DFT results

* (101)-oriented α-cristobalite SiO<sub>2</sub> with a single-silanol surface concentration of 4.9 × 10¹⁴ cm⁻², C atom (in C4H13N2O3Si; bonded to 3 H and N; one of 4 alike) of the adsorbed product of the step O-SiH(NMe2)2* + O3 → O-Si(NMe2)2(OOOH)* (earlier: SiH(NMe2)3 binds at O-H and loses NMe2 as HNMe2), θ = 0.61 nm⁻²: r²SCAN+rVV10 (remark: the product may have lower forms) C–H bond length 1.09 Å, C–N bond length 1.47 Å, vertical offset Δz from the highest non-H atom of the pre-adsorption surface 1.7 Å